compound	case	theory	remark	activation energy of non-dissociative desorption at 250 °C (Arrhenius) [eV]	log10 of the pre-exponential for desorption of the adsorbed molecule without reaction, in s⁻¹, at 250 °C	log10 of the molecular desorption rate constant in s⁻¹ at 150 °C	log10 of the molecular desorption rate constant in s⁻¹ at 250 °C	log10 of the molecular desorption rate constant in s⁻¹ at 350 °C
a-Si3N4 with 4.3 NH2/nm² and 4.3 NH/nm²	(2,4-dimethylpentadienyl)(ethylcyclopentadienyl)ruthenium adsorbed on a full inhibitor layer of acetylacetone (enol) (bound by Hacac + NH2* → C5H7O2* + NH3; 3.4 per nm²), less one molecule per cell,, 1.16 nm² cell	transition-state theory on r²SCAN+rVV10	not checked against measurements; crowded by its periodic images; one patch of a glass that a learned potential made; the slab has a lower form; with estimated vibrations	0.81	18.9	9.3	11.1	12.4